Within rev-vdW-DF2, the surface reaction CCC(CH2)CO_ads → CH2CCC_ads + CO_ads over Ru(10-15) (remark: this method missed its lab check) is found to have an intrinsic activation energy of the surface step, from the adsorbed reactant of 0.94 eV.

A Zn atom (bonded to 4 O; 3.87 Å from the defect) at an O vacancy holding two H (charge +2; as one H on metal and a hydroxyl; the missing O was bonded to 2 In, 1 Ga and 1 Zn; nearest metals In at 2.0 Å, In at 2.2 Å, Ga at 2.2 Å, Zn at 2.9 Å and Ga at 3.4 Å) in amorphous In-Ga-Zn-O (In:Ga:Zn = 3:1:2) was studied in DFT-r2SCAN (remark: not checked against measurements; a learned potential made the glass; without the cell's charged background, about 0.2 eV higher per unit of positive charge; with the core hole its sign may differ), where its Zn 1s binding energy shift in the initial-state approximation, relative to the Zn mean in the pristine film equals -0.21 eV and its Zn 1s BE shift (initial state only, same atom, defective minus pristine) equals 0.28 eV.

the elementary step CH3NC(CH2)NCH3* + * → CH3NCNCH3* + CH2* on Si-terminated CoSi2(111) was studied in harmonic transition-state theory on optB88-vdW//rev-vdW-DF2 (remark: the same calculation in rev-vdW-DF2 missed its lab check on barriers; no saddle, as the path falls straight to the products), where its decadic logarithm of the forward rate coefficient in s⁻¹ at 200 °C equals 2.2, its decadic logarithm of the forward rate coefficient in s⁻¹ at 300 °C equals 4.4, its decadic logarithm of the forward rate coefficient in s⁻¹ at 400 °C equals 5.9 and its log10 of the reverse rate constant in s⁻¹ at 300 °C, per site at unit coverages equals 3.7.

The reaction W(CO)6 → W(CO)5* + CO on a-Al2O3 with a surface OH coverage of 7.2 per nm² (1.11 nm² supercell) was studied in r²SCAN+rVV10 (remark: one patch of a glass that a learned potential made; other bonds change too; the slab has a lower form), where its qB(reacting O, TS) from Bader charge analysis equals -1.40 e, its qB(reacting W, TS) from Bader charge analysis equals 1.68 e and its qB(reacting C, TS) from Bader charge analysis equals 1.06 e.

The reaction OH(surface) + 1/2 Cl2(g) → Cl(surface) + 1/2 O2(g) + 1/2 H2(g) on (0001) face of 4H-SiC, each outermost silicon atom capped by one OH, after exchanging 1.0 OH per square nanometer for chlorine (0.98 nm² surface cell) was studied in RPBE//r²SCAN+rVV10 (remark: r2SCAN+rVV10 missed its lab check on metals; on the hexagonally stacked one of this polytype's two terraces; the starting surface has a lower form), where its mean ΔE_rxn from zero up to this coverage equals 1.94 eV.

The reaction [CH3O3S]* + HfCl4 → Cl* + [CH3O3S]HfCl3 at a full inhibitor layer of methanesulfonic acid (bound by MeSO3H + NH2* → CH3SO3* + NH3; 3.4 per nm²) on a-Si3N4 surface bearing 4.3 NH2 groups and 4.3 NH groups per nm² (1.16 nm² supercell) was studied in r²SCAN+rVV10 (remark: not checked against measurements; from a constrained structure, not a true saddle; its edge-sharing tetrahedra may be unusually reactive; one patch of a glass that a learned potential made; the slab has a lower form), where its energy of the transition state with respect to the separated reactants equals 0.56 eV and its activation energy Ea referenced to the adsorbed state equals 1.97 eV.

wurtzite Al0.67Sc0.33N doped with 12.5% Gd on the cation sites (zero external stress, random alloy modelled by one Al26Sc16Gd6N48 SQS) was studied in DFT-HSE06, where its static dielectric constant perpendicular to c at fixed strain equals 10.33 and its static dielectric constant along c at fixed strain equals 14.69.

an O vacancy holding two H in amorphous In-Ga oxide (In:Ga = 1:1) (mean over sites) was studied in HSE06 (relaxed in HSE06) (remark: a learned potential made the glass; not checked against measurements; the RPA puts such levels lower in energy), where its (0/2+) transition level below the conduction band equals -0.42 eV and its trap depth below EC of the (+2/0) level, after any downhill migration hop in each charge state equals -0.39 eV.

the splitting of adsorbed CHOH into adsorbed COH and one hydrogen adatom on the nitrogen-terminated (10-11) plane of epsilon-phase TaN was studied in rev-vdW-DF2, where its carbon-hydrogen distance in the activated complex (bond being broken) equals 1.57 Å, its magnitude of the imaginary vibrational wavenumber at the saddle point, slab kept rigid equals 711 cm^-1, its net QTAIM charge on the adsorbate in the transition state equals -1.07 e and its E_ZPE(TS) − E_ZPE(IS) equals -0.14 eV.

the gas-phase DI channel e⁻ + CH2FCF3 → 2e⁻ + CH2FCF2⁺ + F (parent molecule: 1,1,1,2-tetrafluoroethane) was studied in r²SCAN-D4//ωB97X-D3(BJ), where its thermodynamic threshold (T = 0 K) equals 13.56 eV.

the gas-phase dissociative ionization e⁻ + GeMe(NH2)2 → Ge(NH2)2⁺ + CH3 + 2 e⁻ was studied in CCSD(T)//ωB97X-D3(BJ) (remark: not checked against measurements), where its thermodynamic threshold (T = 0 K) equals 9.74 eV.

Within r²SCAN+rVV10 on rescaled rev-vdW-DF2 geometries, substitutional Cl at the Al site 4.2 Å below the Al/Ni-terminated NiAl(110) surface (remark: the same calculation in rev-vdW-DF2 missed its lab check on pure metals) is found to have a ΔE for host + HCl(g) → host with Cl replacing one Al + ½ H2(g) + Al(s) of 4.91 eV.